DFT results

| Compound | Space group | Case | Functional | Remark | Result |
|---|---|---|---|---|---|
| AlN (aluminium nitride) | - | complex formed by Be on the Al site and C on the N site (BeAl–CN), charge +1, spin 1/2, about Cs symmetry, nucleus: Be with 3 N at 1.68 to 1.71 Å and 1 C at 1.85 Å, part of the defect, 1.85 Å from the atom with the most spin | HSE06 | this charge is never the stable one | isotropic ⁹Be hyperfine coupling a 1.55 MHz; axial ⁹Be hyperfine coupling b (A∥ = a + 2b) -0.65 MHz; quadrupole coupling eQVzz/h of ⁹Be 1.12 MHz; field-gradient asymmetry η 0.64; net spin on the atom (in its Voronoi cell) -0.003 electrons; net s spin on the atom (in its PAW sphere) -0.001 electrons |
| α-aluminium oxide | R-3c, #167 | Be on the Al site (BeAl), charge +1, spin 1, about C1 symmetry, nucleus: Be with 3 O at 1.58 to 1.60 Å, part of the defect, 2.8 Å from the atom with the most spin | PBEsol on HSE06 geometries | - | isotropic ⁹Be hyperfine coupling a 0.20 MHz; axial ⁹Be hyperfine coupling b (A∥ = a + 2b) -0.19 MHz; quadrupole coupling eQVzz/h of ⁹Be 2.04 MHz; net spin on the atom (in its Voronoi cell) -0.002 electrons |
| 4H-carborundum | - | complex formed by Be on the Si site and Be on the Si site (BeSi–BeSi), 4H polytype, charge -1, spin 1/2, on the hexagonal site of Si and the hexagonal site of Si, about C1 symmetry, nucleus: Be with 3 C at 1.73 to 1.89 Å, part of the defect, 2.17 Å from the atom with the most spin | r2SCAN on HSE06 geometries | - | isotropic ⁹Be hyperfine coupling a 4.01 MHz; axial ⁹Be hyperfine coupling b (A∥ = a + 2b) -1.53 MHz; quadrupole coupling eQVzz/h of ⁹Be 1.27 MHz; net spin on the atom (in its Voronoi cell) 0.062 electrons |